Calculated properties

With PBEsol ΔSCF on r2SCAN+rVV10 geometries, we obtain for a surface Hf atom (bonded to 6 O, and to Cl of the adsorbate; 1.3 Å below the adsorbate-free surface's top heavy atom) beside reacted SiH3Cl (split into SiH3 (on O) and Cl (on Hf)) on amorphous HfO2 with 6.7 OH per nm² (coverage 0.84 per nm²) (remark: its lab check passed, but had no case like this; one small patch, and a learned potential made the glass; its calibration, in a metal, may not carry over; other products may be lower; less sure for a transition metal in a compound) a Hf 4f7/2 core ionization energy (relative to the vacuum level of the surface with no adsorbate, calibrated using one experimental peak) of 20.99 eV.

Calculations on Ag on Ga's site in zinc-blende GaAs in F-43m (net spin 1 μB at charge -1 and 0 μB at charge -2) with DD-r2SCAN yield an ε(−1/−2) − E_v of 0.62 eV and an E_c − ε(−1/−2) of 0.73 eV. Experiment gives GaAs (F-43m) a defect level above the valence band of 0.238 eV (for Ag, acceptor, second of two levels).

With PBEsol, we obtain for interstitial B next to a vacancy of Nb in NbSi2 in P6222 (in a hole beside the vacant site) (remark: not checked against measurements) a formation energy relative to that of off-center B on Nb's site of -0.82 eV, a defect formation energy relative to the lowest-energy B site at the Nb-rich limit where a native defect becomes spontaneous of 4.85 eV, a defect formation energy relative to the lowest-energy B site at the Si-rich limit where a native defect becomes spontaneous of 0.00 eV and a ΔE_f relative to the most stable B site (midpoint chemical potentials) of 2.06 eV.

Calculations on an N vacancy near the Si3N4/Al0.25Ga0.75N interface, polar faces of Al0.25Ga0.75N (5.0 Å into a-Si3N4 from interface 1, where Si3N4 meets the metal-polar (0001) face of Al0.25Ga0.75N, site with 3 bonds to Si) with HSE06 (remark: one site in one model; includes a wider rearrangement of the stack; this method missed its lab check; includes rebonding) yield a trap energy E_T − E_v in Al0.25Ga0.75N band-edge reference, vertical transition 0 → -1 of 4.37 eV, a reorganization energy in the final charge state, q = 0 → -1 of 1.16 eV, a trap energy E_T − E_v in Al0.25Ga0.75N band-edge reference, vertical transition -1 → 0 of 0.80 eV, a reorganization energy in the final charge state, q = -1 → 0 of 2.41 eV and a configuration coordinate displacement ΔQ for the 0/-1 transition of 9.1 amu^½ Å.

With ωB97M-V/SMD//B3LYP-D4, we obtain for the aqueous cleavage of the Ge-Si bond of GeH(SiH3)(OH)-SiH3 (a cluster model of SiGe) by HF with H3O⁺ (3 further explicit waters, etchant at 1 mol/L, its parts already together, direct path with no adduct) (remark: this method missed its lab check; ωB97M-V's barriers for Ge and SiGe are far above those from measured etch rates) a Gibbs free energy of activation ΔG‡ at 25 °C for the greatest climb from the reactants or any previously reached minimum of 152.8 kJ mol⁻¹ and a base-10 logarithm of the per-bond Eyring rate in s⁻¹ at 25 °C and a pre-associated etchant concentration of 1 mol L⁻¹ of -14.0.

Calculations on a freestanding 1.13 nm (11-20) film of MoP (molybdenum monophosphide) in P-6m2 (7 atomic layers thick, top surface covered by an ordered oxygen overlayer at 5.6 atoms nm⁻²) with PBEsol on rescaled r2SCAN geometries (remark: functionals differ widely on its moments) yield a Fermi-level DOS normalized per conductor atom of 0.531 states/(eV atom).

Calculations on cubic BN (F-43m) doped with Ge on 1.56% of the B sites (1.3×10²¹ cm⁻³) (periodically doped with neutral impurities, r2SCAN cell parameters from before doping, excluding SOC) with r2SCAN (remark: not checked against measurements) yield a Fermi level position above the CBM of 0.473 eV.

With PBEsol + Boltzmann transport, we obtain for fluorite PtAl2(110) with a flat, clean surface (148 Å² surface supercell) (remark: the same calculation in r2SCAN missed its lab check on pure metals) a complement of the specularity parameter, 1 - p (0 for specular scattering) of 0.358, a Δρ·d per surface, thick-film limit, averaged over current directions of 5.19 μΩ cm nm, a thickness-normalized surface resistivity contribution, Δρ·t per surface, thick film, [1-10] current direction of 4.07 μΩ cm nm, a thickness-normalized surface resistivity contribution, Δρ·t per surface, thick film, [001] current direction of 6.33 μΩ cm nm, a degree of diffuse electron scattering 1 - p without relaxation (0 when purely specular) of 0.284 and an excess resistivity × film thickness per surface, thick-film limit, assuming completely diffuse surface scattering of 14.49 μΩ cm nm.

With r2SCAN, we obtain for a Si-on-B substitution in hexagonal boron nitride (spin-polarized, total moment 0 μB at charge state +1 and 1 μB at charge state 0) (remark: from an extrapolated curve; such values missed their lab check) a Franck–Condon shift d_FC in charge state 0, from the geometry of charge state +1 of 2.21 eV.

With rev-vdW-DF2, we obtain for SiH3CH3 adsorbed on Ni/Si-terminated NiSi(111) precovered with 1.9 acac per nm² (1.54 nm² cell, acac: acetylacetonate) (remark: this method missed its lab check on clean surfaces) an adsorption energy E_ads (negative = bound) of -0.40 eV.

With r2SCAN+rVV10, we obtain for ferroelectric orthorhombic (Pca2_1) Hf0.5Zr0.5O2(111) sandwiched between short-circuited Pt(111) electrodes (6 cation planes thick, ordered alloy, fcc Pt strained to fit the film, abrupt single-domain model, polarization counted from cubic fluorite, with Ta in place of all the outermost cations and 1/2 O added for each outermost cation at its top interface, polarized away from the top interface, at the interface that the polarization points toward) (remark: not checked against measurements; an electrode reconstructed) a height of the first electrode layer above the film's outermost cations of 2.75 Å, a first-layer buckling of the electrode of 0.34 Å, an areal Bader charge density of the nearer half of the electrode of -1.80 e/nm², an average atoms-in-molecules (AIM) charge q(O) of the film's outermost oxygen of -1.23 e and a max. height of film O above the film's terminating cation layer of 0.81 Å.

Calculations on the reactant complex of the gas-phase ligand exchange ScH2Cl + AlH3 → ScH3 + AlH2Cl (singlet) with ωB97X-D3(BJ) yield a scissile Sc–Cl bond distance of 2.27 Å, a Mayer bond order of the Sc–Cl bond broken in the reaction of 1.07, a scissile Al–H bond distance of 1.72 Å, a Mayer bond order of the Al–H bond broken in the reaction of 0.50, a r(Sc–H) for the bond made in the reaction of 1.97 Å and a Mayer bond order for the scandium–hydrogen bond established in the course of the reaction of 0.45.

With PBEsol, we obtain for the band of the Si-O stretch of OH bonded to Hf and Si (one mode per cell) at the reacting site before the step O-HfBr3* + H → O-HfBr2* + HBr (earlier: HfBr4 binds at O-H and loses Br as HBr) on α-cristobalite SiO2(101) with a single-silanol density of 4.9 nm⁻² (supercell cross-section 1.6 nm²) (remark: not checked against measurements; less sure, as it couples to atoms that were held; rough, from few k-points) an IR intensity per cell summed over both in-plane directions of 430 km/mol.

With binary-encounter-Bethe (BEB) theory on G0W0 levels//ωB97X-D3(BJ), we obtain for gaseous Si2H5 (name: disilanyl radical) (remark: not checked against measurements) a peak position of the electron-impact ionization cross section of 56 eV.

Calculations on the reaction CH3OH* → CH3* + OH* on Ru(0001) precovered with 1.3 PhEt per nm² (1.59 nm² cell, PhEt: ethylbenzene) with rev-vdW-DF2 (remark: not checked against measurements) yield a reaction energy at infinite separation of the adsorbed species of -0.83 eV.

Calculations on vacancy-mediated migration of Os in MoC (molybdenum monocarbide) in P-6m2 (C-site species + V_C pair, chemical-potential range cut off by elemental precipitation or spontaneous vacancies, stability against other compounds not imposed) with PBEsol on r2SCAN geometries (remark: the same calculation in r2SCAN missed its lab check; diffusion in real samples may be far faster) yield an activation energy of diffusion with equilibrium vacancies, Mo-rich of 3.43 eV and an activation energy of diffusion with equilibrium vacancies, C-rich of 3.88 eV.

With HSE06, we obtain for an added O atom (bonded to 2 Si at 1.61 to 1.79 Å with an angle of 148°; 2.6 Å into the amorphous Si3N4 from the interface) at interstitial O (charge -2; 2.6 Å into the amorphous Si3N4 from the interface) in a stack of SiO2 on Si3N4 (remark: one small model of the interface) an IAO partial charge on O in the ground state of -0.93 e.

With r2SCAN, we obtain for a pair made of a Be-on-In substitution and a P monovacancy in zinc-blende indium monophosphide (charge +2, atom: In with 3 P at 2.49 to 2.50 Å, 3.1 Å from the defect) a ground-state q_Bader(In) of 0.76 e and a change in In Bader charge relative to the perfect crystal of -0.06 e.

Calculations on zb-GaN:Be,Sn with Be on 25% and Sn on 25% of cation sites (zero stress, one Ga24Be12Sn12N48 special quasirandom structure (SQS)) with r2SCAN+rVV10 yield an average QTAIM atomic charge of Ga of 1.63 e, an average QTAIM atomic charge of Sn of 2.00 e, an average QTAIM atomic charge of Be of 1.73 e and an average QTAIM atomic charge of N of -1.75 e.

With LAK on r2SCAN geometries, we obtain for an O atom (bonded to 1 In, 1 Ga and 1 Zn; to 1 In, 1 Ga and 2 Zn without the defect; 3.16 Å from the defect) at an O vacancy with one H 4.8 Å away (charge -1; as H on metal; the missing O was bonded to 1 In and 2 Zn; the metals nearest to the vacant site are In at 1.4 Å, Zn at 2.0 Å, Zn at 2.5 Å, Zn at 3.1 Å and Zn at 3.3 Å) in a-In–Ga–Zn–O with cation ratio In:Ga:Zn = 1:1:2 (remark: such values missed their lab check; a learned potential made the glass; metals trap two of the electrons, and in HSE06 such forms are almost never as stable as charge +1) a ¹⁷O C_Q of -4.94 MHz.

Calculations on the (375) face of TiN (titanium(III) nitride) in Fm-3m (unreconstructed, vicinal to Ti-terminated (111), second-lowest-energy step-edge termination (PBEsol, midway chemical potentials), least-coordinated atom Ti with 2 neighbours, stoichiometric) with LDA on rescaled PBEsol geometries (remark: not checked against measurements) yield a surface energy per unit area (chemical potentials midway between the pure elements' limits) of 4.3 J/m2.

With binary-encounter-Bethe (BEB) theory on G0W0 levels//ωB97X-D3(BJ), we obtain for gaseous TiCl2(OtBu) (name: (tert-butoxo)dichlorotitanium) (remark: not checked against measurements) an electron-impact total ionization cross section (TICS) at 10 eV of 0.0622 Å², an electron-impact total ionization cross section (TICS) at 12 eV of 0.376 Å², an electron-impact total ionization cross section (TICS) at 15 eV of 2.94 Å², an electron-impact total ionization cross section (TICS) at 20 eV of 8.28 Å², an electron-impact total ionization cross section (TICS) at 30 eV of 15.8 Å² and an electron-impact total ionization cross section (TICS) at 50 eV of 21.9 Å².

With r2SCAN, we obtain for a pair made of a Li-on-Ga substitution and a Sn-on-Ga substitution in wurtzite gallium mononitride (charge -1, Cs symmetry, local vibrational mode: the 6th highest of 9, mainly a stretch of N-Li, in a phonon gap) (remark: its lab check passed, but had no case like this) a harmonic frequency of 500 1/cm, a harmonic frequency with ⁶Li replacing ⁷Li at the defect's Li site of 502 1/cm and a harmonic LVM frequency for ¹⁵N instead of ¹⁴N at one nitrogen located 2.03 Å from the defect lithium of 492 1/cm.

With r2SCAN+rVV10 with HSE06 band edges, we obtain for an Au-on-Ga substitution in cubic gallium(III) antimonide a max. stable charge state q of 0.00 e and a lowest charge state that is stable of -2 e.